Crystal	Case	Method	IP [eV]
InS	sheet	PBE+SOC	6.2